Calculated properties

crystal; space group; case; method; remark; result
bare Ta(110); -; reaction BuSH → SH* + C4H9* (BuSH = butanethiol), 1.23 nm² cell; optB88-vdW//r2SCAN+rVV10; not checked against measurements; ΔE, separated reactants → adsorbed products, annealed surface -3.49 eV
amorphous In-Ga-Zn oxide (In:Ga:Zn = 3:1:1); -; "O atom (bonded to 2 Ga and 1 Zn; 2.90 Å from the defect) at interstitial H (charge -1; as H on metal; nearest metals Zn at 1.7 Å, In at 1.9 Å, Zn at 2.5 Å, Ga at 3.0 Å and In at 3.1 Å)"; HSE06 on r2SCAN geometries; "such values missed their lab check; a learned potential made the glass; usually not the lowest form at this charge"; ¹⁷O QCC (C_Q) 4.76 MHz
(Ca, Si) co-doped layered hexagonal GaN with 8.33% Ca and 8.33% Si on the cation sites, layers held flat; -; σ = 0, single SQS configuration, Ga₄₀Ca₄Si₄N₄₈; r2SCAN+rVV10; -; "effective coordination number of gallium 3.8; average first-shell bond length of Ga 1.969 Å; effective coordination number of calcium 4.6; average first-shell bond length of Ca 2.241 Å; effective coordination number of silicon 4.4; average first-shell bond length of Si 1.855 Å"
gas-phase reaction SiH3I → SiH2 + HI; -; -; PBE0-D3(BJ); "not checked against measurements; the saddle lies below the separated products"; "one-step enthalpic barrier at 298 K 280.9 kJ/mol; Δ‡S (one step, 298 K, 1 bar) 29 J/(mol K)"
bare Ru(0001) surface; -; reaction Ru(acac)2(CO)2 → Ru(acac)2(CO)* + CO* (Ru(acac)2(CO)2 = bis(acetylacetonato)dicarbonylruthenium), 1.57 nm² supercell; rev-vdW-DF2//r2SCAN+rVV10; "r2SCAN+rVV10 missed its lab check on barriers; the adsorbed molecule has a nearly broken bond"; activation barrier relative to the adsorbed state 0.51 eV
*Al(CH₃)₃Cl → *Al(CH₃)₃ + *Cl on Al₃Ta(110) (Al-terminated); -; -; RPBE//rev-vdW-DF2; this method puts whole depositions too far uphill; ΔE of reaction with adsorbates at infinite separation -0.15 eV
O_i defect in amorphous Ga-Zn oxide, cation ratio Ga:Zn = 1:5; -; at a site where it relaxes in charge state 0 to a peroxide ion, with O–Zn bonds of 1.99 and 2.02 Å on one O and 2.05 and 2.12 Å on the other; HISS; "a learned potential made the glass; not checked against measurements, and a related check on crystals missed; one site in one model"; "(0/2−) thermodynamic transition level below the conduction band edge 1.67 eV; (0/2−) thermodynamic transition level above the valence band edge 1.72 eV"
alpha-quartz silica; P3₂21, No. 154; C-B pair (C_O–B_Si), minimum-energy configuration at every charge state; r²SCAN; not checked against measurements; "V_rel (q = +1, EF = VBM) -14.1 Å3; relaxation volume in charge state +1 with the Fermi level at the conduction band minimum 0.8 Å3; rate of change of the formation energy with equibiaxial tensile strain in (001), charge +1, Fermi level at the top of the valence band 156 meV/%; dE_f/dε for uniaxial stress ∥ [100] (ε > 0 in tension, q = +1, EF = E_VBM, min. over orientations) 26 meV/%; maximum strain derivative of the defect formation energy over orientations, uniaxial tension along [100], charge state +1, Fermi level at the VBM 142 meV/%"
gaseous HfMeCl3; -; name: trichloro(methyl)hafnium; binary-encounter-Bethe (BEB) theory on Hartree-Fock orbitals with an ωB97M-V threshold; "not checked against measurements; Hartree-Fock's electronic state may differ from DFT's"; "kiz (Maxwellian, Te = 2 eV) 2e-16 m³/s; kiz (Maxwellian, Te = 3 eV) 2.2e-15 m³/s; kiz (Maxwellian, Te = 5 eV) 1.8e-14 m³/s; kiz (Maxwellian, Te = 10 eV) 1e-13 m³/s"
am-InGaZnO₄; -; "Zn atom (bonded to 5 O; 3.46 Å from the defect) at an O vacancy (charge +2; the missing O was bonded to 1 In and 2 Zn; nearest metals In at 2.2 Å, Zn at 2.4 Å, Zn at 2.5 Å, Ga at 2.7 Å and Ga at 2.8 Å)"; LAK on r2SCAN geometries; "such values missed their lab check; a learned potential made the glass"; C_Q (e²qQ/h) of ⁶⁷Zn 25.4 MHz
amorphous In-Zn-O with In:Zn = 1:1; -; Zn atom (bonded to 4 O at 1.91 to 2.06 Å), quenched, defect-free, sample ID 2; r2SCAN with semicore states; "such values missed their lab check; a learned potential made the glass"; C_Q (e²qQ/h) of ⁶⁷Zn -13.1 MHz
the reaction Rh(hfac)(CO)2* + O* → Rh(CF3C(O)CC(CF3)O)(CO)2* + OH* on Rh(111); -; hfac: hexafluoroacetylacetonate; RPBE//rev-vdW-DF2; this method puts whole depositions too far uphill; ΔE of reaction with adsorbates at infinite separation 0.55 eV
gaseous C2F3; -; name: trifluorovinyl radical; PBE0-D3(BJ)//ωB97X-D3(BJ); this method's mean absolute error is over its lab check's limit; AEA 2.12 eV
bare Pt(111) surface; -; "MoCl5 adsorbed on a full inhibitor layer of 3-hexyne (bound by hexyne → C6H9* + ½ H2; 3.0 per nm²), less one molecule per cell,, A = 1.67 nm², P = 10 Pa"; transition-state theory on r2SCAN+rVV10; "not checked against measurements; with estimated vibrations"; log10 of the fractional coverage of physisorbed or chemisorbed intact molecules in equilibrium with the gas at 400 °C, not counting reactions -0.1
am-Ga₂O₃; -; "O atom (bonded to 3 Ga; 3.75 Å from the defect) at an O vacancy holding two H (charge 0; as two H on metals; the missing O was bonded to 3 Ga; nearest metals Ga at 1.6 Å, Ga at 1.8 Å, Ga at 2.7 Å, Ga at 2.8 Å and Ga at 3.4 Å)"; HSE06 on r2SCAN geometries; "such values missed their lab check; a learned potential made the glass"; ¹⁷O QCC (C_Q) 6.10 MHz
amorphous Ga-Zn-O with Ga:Zn = 2:1; -; O atom (neighbours Ga at 1.84 Å (which has 4 O), Ga at 1.86 Å (4 O), Zn at 1.91 Å (4 O)), quenched, defect-free, sample ID 1; r²SCAN; "not checked against measurements; a learned potential made the glass"; O 1s BE shift (initial state only) vs. mean O BE of the defect-free film 0.24 eV
aqueous-phase reaction between CH₃C(O)OOH and SiHF₂(GeH₃) forming CH₃COOH and SiHF₂(OGeH₃); -; in pure water, 1 M undissociated molecules, continuum solvation only; ωB97M-V/C-PCM//B3LYP-D4; checked against only a few measurements; ΔrG(25 °C) -479.6 kJ/mol
H-covered Si(001)-2×1; -; "reaction SiHCl3(g) + H* → SiHCl2* + HCl(g) (exchange with a surface group; the two bonds swap partners) at a surface Ge atom next to Ge, 2.36 nm² cell"; RPBE//r2SCAN+rVV10; not checked against measurements; "precursor-state adsorption energy before reaction (negative = bound) 0.24 eV; overall reaction energy, from separated reactants to separated products 0.80 eV; reaction energy from separated reactants to adsorbed products, before desorption 1.15 eV; energy cost of desorbing the gaseous product from the surface -0.35 eV"
NH₃ adsorbed on Si-terminated PtSi(011) (axes b < a < c); -; -; rev-vdW-DF2; this method missed its lab check on binding energies; "harmonic-oscillator adsorption free energy at 10 Pa, 200 °C -0.01 eV; harmonic-oscillator adsorption free energy at 10 Pa, 300 °C 0.22 eV; harmonic-oscillator adsorption free energy at 10 Pa, 400 °C 0.44 eV"
In/Nb co-substituted Pca2₁ HfO₂ (In on 12.5% of cation sites, Nb on 12.5% of cation sites); -; fully relaxed, one Hf₂₄In₄Nb₄O₆₄ special quasirandom structure (SQS), single-domain, x_1 along the long axis and x_3 along P, with P referenced to fluorite; r2SCAN+rVV10; not checked against measurements; "piezoelectric stress constant e33 -1.58 C m⁻²; piezoelectric stress constant e31 -2.37 C m⁻²; piezoelectric stress constant e32 -1.65 C m⁻²; piezoelectric stress constant e15 -0.36 C m⁻²; piezoelectric stress constant e24 0.67 C m⁻²"
Hf_W + H adatom pair in a suspended 2H-WS₂ monolayer; -; -; HSE06; "the same atoms are lower as another defect; the spin is unsure; such sites, shapes and spins missed their lab check"; total magnetic moment (spin only) in charge state +1 2 μ_B
AlN (aluminum nitride); -; vacancy-vacancy pair (Va_N–Va_Al), charge -1, spin 1/2, about Cs symmetry, nucleus: Al with 4 N at 1.87 to 1.93 Å, 5.05 Å from the atom with the most spin, mean of 2 alike; DD-PBE0 on HSE06 geometries; the isotropic part lacks core polarization; "²⁷Al isotropic hyperfine coupling constant 6.38 MHz; ²⁷Al anisotropic hyperfine constant b (A∥ = a + 2b) 0.79 MHz"
transition state of the gas-phase abstraction Co(tmeda)Cl2 + CH3 → Co(tmeda)Cl + CH3Cl; -; "triplet path; tmeda: tetramethylethylenediamine"; ωB97X-D3(BJ); -; "r_Co–Cl (breaking bond) 2.38 Å; Co-Cl Mayer bond order (breaking bond) 0.47; bond-forming C···Cl distance 2.01 Å; forming-bond C-Cl Mayer BO 0.60"
bare Mo(110) surface; -; "reaction MoOCl4 → MoOCl3* + Cl* at a full inhibitor layer of butanal (bound by butanal → C4H7O* + ½ H2; 5.9 per nm²), 1.54 nm² supercell"; optB88-vdW//r2SCAN+rVV10; "not checked against measurements; the inhibitors move aside, over an unknown barrier"; ΔE, separated reactants → adsorbed products -0.92 eV